Simulation summary

r2SCAN+D3(BJ) gives ScIn$_2$AlO$_6$ (scandium indium aluminum oxide) (Cm, monoclinic) ((010)-plane biaxial strain: +2%) a harmonic average of the effective mass of holes over crystal directions of 2.573 m_e, a strain energy E$_s$ of 9.895 meV per atom and a mean in-plane stress σ$_∥$ (positive = tensile) of 6.657 GPa.